NiLuZn (space group P-62m) by r2SCAN -> softest optical mode frequency at q = 0 (negative if unstable) 57.63 cm^-1
Ni2AuGa (space group P4/mmm), -1.2% biaxial strain in the (001) plane by HSE12s -> softest optical mode frequency at q = 0 (negative if unstable) 89.29 cm^-1
V2AgPd5 (space group I4/mmm) by PBEsol (remark: not the ground state) -> softest optical mode frequency at q = 0 (negative if unstable) 60.38 cm^-1
TiAu2Ga (space group P6_3/mmc) by PBEsol -> softest optical mode frequency at q = 0 (negative if unstable) 44.96 cm^-1